First-principles data

Si5CGe4 in I-4m2, at 12 GPa
functional: MACE-MPA-0 (machine-learned potential)
remark: without LO-TO splitting
highest-frequency Γ mode without LO–TO splitting: 564 cm⁻¹

SiSeS in P2/m
functional: AFQMC
E_coh: 3.992 eV/atom

ZnPb4Se2Te3 in I-4m2
functional: MACE-MPA-0 (machine-learned potential)
remark: without LO-TO splitting
highest-frequency Γ mode without LO–TO splitting: 140 cm⁻¹

Al₃PAsSb in Cm
functional: r2SCAN
remark: without LO-TO splitting
highest-frequency Γ mode without LO–TO splitting: 421 cm⁻¹

PdCu4Sb in F-43m, +2.25% shear strain between [001] and [110]
functional: HSE06
calculated band gap: 0.00 eV

CsGeSbBr₆ in P312
functional: r2SCAN
remark: without LO-TO splitting
highest-frequency Γ mode without LO–TO splitting: 189 cm⁻¹

MgPd₂Cu in Fm3̄m
functional: HSE06
average DOS within approximately ±0.2 eV of the Fermi level: 0.130 states/eV per atom
Voigt–Reuss–Hill shear modulus: 57.39 GPa
E_VRH: 149.0 GPa
elastic tensor component C11: 167.2 GPa
elastic tensor component C12: 101.3 GPa
elastic tensor component C44: 83.19 GPa

Ba2CrNbSO5 in I4mm
functional: PBEsol
remark: not the ground state
E_form: -2.44 eV/atom